| Formula | Symmetry | System | Method | Result | measured |
|---|---|---|---|---|---|
| SnS2 | - | sheet | PBEsol | average in-plane Young's modulus of the sheet 70.22 N/m | - |
| beta-Sn3N4 | - | -2% isotropic strain within the (0001) plane | r2SCAN | a-axis length 8.680 angstrom; lattice parameter c 3.481 angstrom; volumetric mass density 6.027 g/cm³; ⟨d_NN⟩ 2.017 angstrom; d_min(N–first shell) 2.006 angstrom; maximum distance from N to its first-shell neighbors 2.047 angstrom | unstrained Sn3N4 (γ, spinel, Fd-3m): density = 7.42 g/cm³ |
| ordered Cs0.5Rb0.5Fe2As2 | C2/m, no. 12 | FM | PBEsol | a-axis length 15.33 angstrom; lattice parameter b 3.703 angstrom; lattice parameter c 7.403 angstrom; volumetric mass density 6.037 g/cm³; ⟨d_NN⟩ 2.546 angstrom; β (conventional cell) 103.9 degrees | - |
| MnP-type FeAs | Pnma | -2.4% biaxial strain in the (010) plane | r2SCAN | net spin moment 0.00 μB/atom | - |
| Hf2ZrC2N | P3m1, no. 156 | - | PET-MAD-S 1.6 (machine-learned potential) | elastic stiffness constant C44 179.3 GPa; Poisson's ratio (Voigt–Reuss–Hill average) 0.209; longitudinal wave speed c_L in a polycrystal 6.413 km s⁻¹; polycrystalline transverse sound velocity 3.889 km s⁻¹; θ_D^el 552.7 K | - |
| CdSnO2 | Pm, no. 6 | - | r2SCAN+D3(BJ) | atomic volume 16.9 Å³/atom | - |
| Cd4N | Pm-3m, no. 221 | - | r2SCAN+rVV10 | bulk modulus K 77 GPa | - |
| Li2CdCrF7 | Ima2, no. 46 | - | PBE+U | atomic volume 13.7 Å³/atom | - |